First-principles data

crystal  system  theory  remark  Arrhenius activation energy of the gaseous product's desorption step, 250 °C [eV]  log10 of the desorption rate constant of the gaseous product in s⁻¹ at 250 °C
amorphous SiO₂ surface with an OH density of 4.1 nm⁻²  reaction OH* + HexSH → C6H13S* + H2O (HexSH = hexanethiol), in-plane cell area 1.45 nm², pressure of the gas 10 Pa  transition-state theory on HSE06-D3(BJ)//r2SCAN+rVV10  not checked against measurements; one patch of a glass that a learned potential made; the slab has a lower form  0.25  11.9